Computed values

| compound | system | functional | remark | barrier to reach the tetragonal phase [meV per formula unit] |
|---|---|---|---|---|
| polar orthorhombic (Pca21) Hf0.5Zr0.5O2 with Sr on 6.25% of the cation sites and compensating vacancies on 3.12% of the O sites | (001) film at 0% biaxial strain, one quasi-random Hf15Zr15Sr2O62 cell, uniform polarization reversal through the tetragonal structure | r2SCAN+rVV10 | not checked against measurements; the tetragonal structure is distorted; the reversed state isn't stable | 28.2 |